First-principles data

We ran LAK + Landauer transport on S at the Σ9 (114)[1-10] symmetric tilt grain boundary in fcc Ir (interstitial segregant, 0.8 atoms/nm² of boundary) (remark: the same calculation in r2SCAN missed its lab check on pure metals' clean boundaries; a lower structure may exist; may not be converged) and found that its excess specific resistance relative to the clean boundary is 0.035 fΩ m², its specific resistance is 0.605 fΩ m², its mean electron reflectance is 54.9 % and its Landauer conductance per unit area is 0.9076 ×10¹⁵ S/m².